LDA on r2SCAN+rVV10 geometries gives an m-ZrO2 (111) slab in vacuum (P21/c, 6 cation layers) (Gd-doped at the slab center, 2 Gd on Zr sites and 1 oxygen vacancy per 49 Å², unpassivated) (remark: not checked against measurements) a solution energy with chemical potentials set by bixbyite-type Gd2O3 and m-ZrO2 of 0.622 eV per Gd and an abs. change in face-to-face E_vac offset (doped vs. undoped) of 0.23 eV.